DFT results

Crystal & System & Theory & Remark & Result \\
\hline
a-SiO$_{2}$ with 4.1 F atoms/nm² & etch step (*O)2SiF2 + CF4(g) → (*O)SiF3 + *OCF3 (CF4 breaking the Si-O back bond), at the Si that starts bonded to F at 1.56, F at 1.58, O at 1.60 and O at 1.61 Å, whose 1.61 Å bond breaks, 1.45 nm² cell & r2SCAN+rVV10 & one patch of a glass that a learned potential made; one site of one small amorphous model; the surface is metastable, as it has a lower form & zero-point contribution to the activation barrier measured from the adsorbed reactant -0.02 eV; zero-point energy difference, transition state minus isolated reactants -0.01 eV; ΔZPE for reactant adsorption 0.02 eV; zero-point energy difference, product minus isolated reactants 0.02 eV \\
monolayer MoS2, with one top S in 16 missing & etch step HCl(g) → Cl (on 1 Mo) + H (on 2 Mo) (HCl splitting its H-Cl bond, starting over Mo and S), 1.40 nm² cell & r2SCAN+rVV10 & - & zero-point energy contribution to the activation energy from the adsorbed state -0.11 eV; zero-point contribution to the energy of the transition state above the separated reactants -0.08 eV; ΔZPE of adsorption before reaction 0.03 eV; difference in zero-point vibrational energy between the product and the separated reactants 0.06 eV \\
hydrogen-covered silicon (111) surface & reaction Si2H6(g) + H* → SiH3* + SiH4(g) (exchange with a surface group; the molecule's Si atom gives one of its own H atoms to the leaving group, and takes the surface's) at a surface Si atom, 1.15 nm² cell & r2SCAN+rVV10 & - & ZPE contribution to the surface reaction barrier E$_{a}$, referenced to the adsorbed reactant -0.03 eV; zero-point vibrational contribution to the energy of the activated complex, relative to the separated reactants -0.01 eV; zero-point correction to E$_{ads}$ before reaction 0.02 eV; ZPE(separated products) − ZPE(separated reactants) -0.01 eV \\
otherwise H-terminated Si(110) & reaction SiH3* + H* → SiH2* + H2(g) (elimination from an adsorbed fragment; the group's H leaves with the other site's H) at two bonded surface atoms (Ge-SiH3 and Ge-H), 1.25 nm² cell & r2SCAN+rVV10 & - & ZPE contribution to the activation energy -0.08 eV \\